Simulation summary

We ran r2SCAN on La₂ZrRh₄As₃ in P4̄m2, tetragonal and found that its La 5d projected DOS at the Fermi level (states/eV per La atom) is 0.62, its La 4f projected DOS at the Fermi level (states/eV per La atom) is 0.089, its Zr 4d projected DOS at the Fermi level (states/eV per Zr atom) is 0.97, its Rh 4d projected DOS at the Fermi level (states/eV per Rh atom) is 0.57, its As 4s projected DOS at the Fermi level (states/eV per As atom) is 0.014 and its As 4p projected DOS at the Fermi level (states/eV per As atom) is 0.29.
When Ho5Ga3 in P4/ncc is calculated with r2SCAN, the electronic density of states at the Fermi level N(E_F) is 0.61 per eV per atom.
We ran r2SCAN+U+rVV10 on KNaMoBr6 in P-31c and found that its electron density-of-states effective mass is 0.91 m0, its effective density of states in the conduction band at room temperature is 2.2e+19 cm^-3, its ΔE to next CB (same spin) is 0.03 eV, its energy distance to the bottom of the conduction band of opposite spin is 1.55 eV, its effective mass of a hole (m*_h) is 2.9 m0 and its hole DOS mass m_dh is 3.2 m0.
When Ca₂MgIn₆ in P3̄m1, trigonal is calculated with r2SCAN, the L* (CIELAB colour) is 87, the color coordinate a* is 2, the colour coordinate b* is 0.00 and the CIELAB chroma is 2.
When Ni₂Pt₃Ga₃ in P6₃/mcm, hexagonal is calculated with r2SCAN, the volume per atom is 13.6 Å3/atom.
When SrAu₂Si in Cmcm, orthorhombic is calculated with r2SCAN, the ⟨q_Bader⟩(Sr) is 1.42 e, the ⟨q_Bader⟩(Au) is -0.93 e and the ⟨q_Bader⟩(Si) is 0.43 e.
We ran r2SCAN on La₇Rh₄Pt in Cm, monoclinic and found that its ⟨V_Bader⟩(La) is 25.3 Å^3, its ⟨V_Bader⟩(Rh) is 31.8 Å^3 and its ⟨V_Bader⟩(Pt) is 33.5 Å^3.
We ran GW (G0W0 from r2SCAN) on CaAgPO4 in Cmcm and found that its calculated direct band gap is 5.61 eV, its QP weight at the VBM is 0.79, its quasiparticle renormalization factor Z at the CBM is 0.85, its calculated E_g (with SOC) is 4.52 eV and its calculated minimum direct band gap with spin-orbit coupling is 5.47 eV.
We ran r2SCAN on Ca₂Cu₄Ga₅ in Immm, orthorhombic and found that its product of resistivity and electron mean free path along the least favourable axis is 28.8 ×10⁻¹⁶ Ω m².
We ran r2SCAN on BaNi4As3 in P4/mmm and found that its per-atom electron population of the occupied As(4p) states is 4.1 and its centre of gravity of the occupied As 4p states with respect to the Fermi energy is -4.09 eV.
When Cr₂Pd₉Ag in P4/mmm, tetragonal is calculated with r2SCAN, the electronic density of states at the Fermi level N(E_F) is 1.35 per eV per atom.
When PdHCl5 in Cm is calculated with r2SCAN+rVV10, the enthalpy of formation is -0.53 eV/atom.
We ran r2SCAN on CaSnGeO5 in C2/c and found that its hydrostatic pressure coefficient of the energy gap is 62.8 meV/GPa, its calculated change in band gap per unit volumetric strain is -6.87 eV, its calculated direct-gap volume deformation potential a_V is -6.87 eV and its inverse volume compressibility is 109 GPa.
We ran r2SCAN on NbVPt2 in Cmmm and found that its shortest Nb–Nb distance is 2.76 angstrom, its shortest Pt–Pt distance is 2.76 angstrom and its shortest V–V distance is 2.76 angstrom.
We ran r2SCAN on Ba₂Au₄Ge₅ in Fmmm, orthorhombic and found that its ħω_p is 3.71 eV, its rms electron group velocity at E_F is 4.72 ×10⁵ m/s, its interconnect figure of merit ρλ is 20.5 ×10⁻¹⁶ Ω m², its smallest intraband plasma frequency is 3.09 eV, its maximum plasma energy ħω_p is 4.20 eV and its product of resistivity and electron mean free path along the most favourable axis is 16.1 ×10⁻¹⁶ Ω m².
When BaPd2Sn in Pmmn is calculated with r2SCAN, the per-atom electron population of the occupied Sn(5p) states is 3.1 and the centre of gravity of the occupied Sn 5p states with respect to the Fermi energy is -2.75 eV.
When La3Zn in P4/mmm is calculated with r2SCAN, the R(450 nm) is 67 %, the R(550 nm) is 63 %, the R(633 nm) is 62 % and the R(650 nm) is 62 %.
We ran r2SCAN on Mg₅Ni₄Cu in P4/mmm, tetragonal and found that its ħω_p is 4.98 eV, its rms electron group velocity at E_F is 6.05 ×10⁵ m/s, its interconnect figure of merit ρλ is 12.8 ×10⁻¹⁶ Ω m², its smallest intraband plasma frequency is 4.61 eV, its maximum plasma energy ħω_p is 5.16 eV and its product of resistivity and electron mean free path along the most favourable axis is 11.5 ×10⁻¹⁶ Ω m².
We ran r2SCAN on AgIr₅S₈ in F4̄3m, cubic and found that its electric field gradient V_zz at Ag is 0.00 ×10²¹ V/m².
We ran r2SCAN on YFeAl2 in Cmcm and found that its shortest Fe–Al distance is 2.53 angstrom and its shortest Y–Fe distance is 2.89 angstrom.
We ran r2SCAN on LaAu₅Si₂ in Immm, orthorhombic and found that its electric field gradient V_zz at La is 4.80 ×10²¹ V/m², its η_Q(La) is 0.88, its size of the La NMR quadrupolar coupling C_Q is 23.9 MHz, its highest pure quadrupole resonance frequency of lanthanum is 4.70 MHz, its electric field gradient V_zz at Si is 2.60 ×10²¹ V/m² and its η_Q(Si) is 0.66.
When europium-151 Mössbauer spectra of EuSc₂Te₄ in P2/m, monoclinic is calculated with r2SCAN+rVV10, the chemical isomer shift of europium with respect to EuF₃ is -11.1 mm/s, the quadrupole coupling eQV_zz at the Eu site is -5.36 mm/s, the electric field gradient V_zz at Eu is -4.26 ×10²¹ V/m² and the η_Q(Eu) is 0.48.
We ran r2SCAN+rVV10 on Ra2PoSe2 in I4/mmm and found that its per-atom electron population of the occupied Po(6p) states is 4.6, its polonium 6p band centre (filled states only, valence band top at zero) is -1.89 eV, its per-atom electron population of the occupied Se(4p) states is 5.2 and its selenium 4p band centre (filled states only, valence band top at zero) is -1.89 eV.
When GaTeSe₂ in P1, triclinic is calculated with r2SCAN+rVV10, the ⟨q_Bader⟩(Ga) is 0.95 e, the ⟨q_Bader⟩(Te) is 0.22 e and the ⟨q_Bader⟩(Se) is -0.59 e.